Li2HfCl6 (lithium hexachlorohafnate) (R-3, rhombohedral)
functional: PET-OMat-S+D3(BJ) (machine-learned potential)
volume: 22.0 Å³ per atom

Au4Sc (I4/m, tetragonal)
functional: DFT (r2SCAN)
density: 15.62 g/cm³
mean distance to the nearest neighbour: 2.887 Å
lattice constant a: 6.604 Å
lattice constant c: 4.061 Å
mean distance from the Au site to its 12 nearest neighbours: 2.928 Å

TaMo2W3 (P4/mmm, tetragonal), at the lattice parameters of TaNb2W3
functional: DFT-PBEsol
resistivity times mean free path, ρλ (along c): 9.183 10⁻¹⁶ Ω m²

ScTa2Al4 (I4/mmm)
functional: rev-vdW-DF2
formation energy: -0.34 eV per atom